Computed values

Within optB88-vdW//rev-vdW-DF2, CH3O adlayer on the Mo(321) surface (cell cross-section 1.11 nm^2) is found to have an adsorbate formation energy, averaged over all adsorbates at 11.7/nm², with respect to CH4(g), H2O(g) and H2(g) of -0.07 eV.

Within rev-vdW-DF2, an adlayer of atomic I on Mo/Si-terminated tetragonal MoSi2(110) (1.25 nm² cell) (remark: not checked against measurements) is found to have an average formation energy per adsorbate at a coverage of 0.8 nm⁻², relative to gas-phase I2 of -1.77 eV, an average formation energy per adsorbate at a coverage of 1.6 nm⁻², relative to gas-phase I2 of -1.79 eV, an average formation energy per adsorbate at a coverage of 2.4 nm⁻², relative to gas-phase I2 of -1.79 eV, an average formation energy per adsorbate at a coverage of 3.2 nm⁻², relative to gas-phase I2 of -1.80 eV, an average formation energy per adsorbate at a coverage of 4.0 nm⁻², relative to gas-phase I2 of -1.80 eV and an average formation energy per adsorbate at a coverage of 4.8 nm⁻², relative to gas-phase I2 of -1.81 eV.

Within r2SCAN+rVV10//rev-vdW-DF2, an adlayer of atomic H on Si-terminated TaSi2(10-12) (1.53 nm² cell) (remark: not checked against measurements; the surface itself rearranges; at best metastable in rev-vdW-DF2) is found to have an average formation energy per adsorbate at a coverage of 23.6 nm⁻², relative to gas-phase H2 of -0.09 eV.

an adlayer of atomic N on Ru/Si-terminated CsCl-type RuSi(110) (cell cross-section 0.97 nm^2) was studied in rev-vdW-DF2 (remark: not checked against measurements; lies above a mixture of thinner and denser layers in rev-vdW-DF2), where its average formation energy per adsorbate at a coverage of 4.1 nm⁻², relative to gas-phase N2 equals -0.02 eV.